Simulation summary

When Sc4Zr2Bi2ON (I4/mmm) is calculated with HSE06, the E_f is -1.11 eV per atom. We ran TASK on Al4NP3 (Amm2, No. 38) and found that its electron effective mass m* is 0.27 m_e. When scandium molybdenum boride (ScMoB2) (Amm2, No. 38) is calculated with SevenNet-l3i5 (machine-learned potential), the lowest optical-branch frequency at the BZ center (negative for an imaginary mode) is 213.2 cm^-1. When lithium yttrium selenide (LiYSe2) (P-3m1, No. 164) is calculated with TASK, the directionally averaged hole effective mass (harmonic mean) is 0.491 m_e. When intermetallic LuIr2Al3 (P6/mmm, No. 191) is calculated with MACE-MPA-0 (machine-learned potential), the second-order elastic constant C44 is 64.17 GPa, the isotropic Poisson ratio (VRH) is 0.298, the polycrystalline longitudinal sound velocity is 4.604 km/s, the transverse wave speed c_T in a polycrystalline solid is 2.468 km/s and the θ_D from the mean sound velocity is 319.8 K. We ran LDA on intermetallic TiRh2 (Cmmm, No. 65) (remark: doubtful: it includes the strain energy of another functional's geometry) and found that its E_f is -0.72 eV per atom. When magnesium bismuth nitride (Mg6Bi2N) (Fm-3m, No. 225) is calculated with MS0, the E_f is -0.36 eV per atom. When intermetallic LuY3Ag2 (P4/mmm, No. 123) is calculated with AM05, the E_f is -0.19 eV per atom.